hydroxylated monoclinic ZrO₂ (001) facet with 7.5 μ-OH groups per nm², surface O atom (bonded to 2 Zr, and to Zr of the adsorbate; 0.6 Å below the adsorbate-free surface's top heavy atom; one of 2 alike) beside the adsorbed product of the step O-H* + ZrCp(NMe2)3 → O-Zr(C5H5)(NMe2)2* + HNMe2, at a coverage of 0.93/nm² | HSE06 ΔSCF on r2SCAN+rVV10 geometries (remark: its lab check passed, but had no case like this; the product may have lower forms) | binding energy E_b of the oxygen 1s level with respect to the vacuum level of the surface without adsorbates (calibrated to one measured line) 534.60 eV | O 1s binding energy shift relative to the substrate peak -0.44 eV
hydroxylated monoclinic HfO₂ (001) facet with 7.6 μ-OH groups per nm², surface O atom (bonded to H and 2 Hf, and to Al of the adsorbate; 0.1 Å above the adsorbate-free surface's top heavy atom; one of 2 alike) beside reacted AlCl3 (split into AlCl2 (on Hf and O) and Cl (on Hf)), at a coverage of 0.95/nm² | HSE06 ΔSCF on r2SCAN+rVV10 geometries (remark: its lab check passed, but had no case like this; other products may be lower) | binding energy E_b of the oxygen 1s level with respect to the vacuum level of the surface without adsorbates (calibrated to one measured line) 537.46 eV | O 1s binding energy shift relative to the substrate peak 2.14 eV
a-InGaZnO₄ (6.9 OH/nm²), surface O atom (bonded to Zn and 2 Ga, and to Hf of the adsorbate; 0.6 Å below the adsorbate-free surface's top heavy atom) beside the adsorbed product of the step O-H* + O-Hf(NEtMe)3* → (O)2Hf(NEtMe)2* + HNEtMe (earlier: Hf(NEtMe)4 binds at O-H and loses NEtMe as HNEtMe), at a coverage of 0.86/nm² | HSE06 ΔSCF on r2SCAN+rVV10 geometries (remark: its lab check passed, but had no case like this; one small patch, and a learned potential made the glass; the surface is metastable, as it has a lower form; the product may have lower forms) | binding energy E_b of the oxygen 1s level with respect to the vacuum level of the surface without adsorbates (calibrated to one measured line) 535.56 eV | O 1s binding energy shift relative to the substrate peak 1.03 eV
α-cristobalite SiO₂ (101) with silanol number α_OH = 4.9 nm⁻² (single silanols), O atom (in C4H11HfO2; bonded to C and Hf; one of 2 alike) of the adsorbed product of the step O-Hf(OEt)3* → O-HfH(OEt)2* + MeCH=O (earlier: Hf(OEt)4 monomer binds at O-H and loses OEt as EtOH), at a coverage of 0.61/nm² | PBEsol ΔSCF on r2SCAN+rVV10 geometries (remark: its lab check passed, but had no case like this; the product may have lower forms) | binding energy E_b of the oxygen 1s level with respect to the vacuum level of the surface without adsorbates (calibrated to one measured line) 536.97 eV | O 1s binding energy shift relative to the substrate peak -0.97 eV
hydroxylated wurtzite ZnO(0001), with 5.6 bridging OH per nm², surface O atom (bonded to H and 2 Zn; 0.2 Å above the adsorbate-free surface's top heavy atom; one of 2 alike) beside intact adsorbed pyridine, coverage 0.92 per nm² | PBEsol ΔSCF on r2SCAN+rVV10 geometries (remark: the slab has an unscreened polarization field; the slab's own field lowers the top's lines by roughly 0.2 eV against the substrate's; a bond of the surface opens) | binding energy E_b of the oxygen 1s level with respect to the vacuum level of the surface without adsorbates (calibrated to one measured line) 534.28 eV | O 1s binding energy shift relative to the substrate peak 0.76 eV
hydroxylated α-Al₂O₃(1-102) surface with 4.1 terminal and 4.1 bridging OH groups per nm², surface O atom (bonded to H and Al, and to Si of the adsorbate; donating an H bond to Cl; 0.2 Å above the adsorbate-free surface's top heavy atom) beside reacted SiH2Cl2 (split into ClH2Si (on O) and Cl (on Al)), at a coverage of 0.82/nm² | r2SCAN ΔSCF on r2SCAN+rVV10 geometries (remark: its lab check passed, but had no case like this; other products may be lower) | binding energy E_b of the oxygen 1s level with respect to the vacuum level of the surface without adsorbates (calibrated to one measured line) 538.57 eV | O 1s binding energy shift relative to the substrate peak 2.75 eV | O 1s core-level shift excluding final-state screening, relative to the same line of the substrate 2.35 eV | core-hole screening contribution to the O 1s BE shift relative to the substrate signal 0.40 eV